Simulation summary

tetradymite-type Sb2SeTe2, Sb-site Au, 1 out of 14; PET-OMat-S (machine-learned potential) (remark: doubtful: it includes the strain energy of another functional's geometry); substitution energy: 0.7 eV
Y8Pt3PSe4 (R-3m); r2SCAN; density of states within about 0.4 eV of the Fermi level: 0.607 states/eV per atom
lanthanum monosilicide, slab cut parallel to the (001) plane, about 12 Å thick, with zirconium in place of the outermost lanthanum; r2SCAN; work function: 3.9 eV
Mg3VRh4 (R-3m), (10-10) surface, 6.2 Å film; rev-vdW-DF2; density of states within about 0.2 eV of the Fermi level: 0.637 states/eV per atom
SrMn2F6 (P-31m); PBEsol; mean electron mass: 0.53 electron masses
ordered W0.25Mo0.75Se2 (P-6m2), W-site Sb, 1 out of 4; r²SCAN+D3(BJ)-ATM; computed gap between filled and empty levels: 0.000 eV
yttrium palladium silicide (Y2Pd5Si2) (P4/mmm), neutral Si vacancy, 36 atoms per supercell; OFR2; density of states within about 0.4 eV of the Fermi level: 0.377 states/eV per atom
ordered Sn0.4375Ge0.4375Si0.125 (P3m1), Ge-site Ga (site 3 of 7), 1 out of 21; PBEsol; substitution energy: 0.1 eV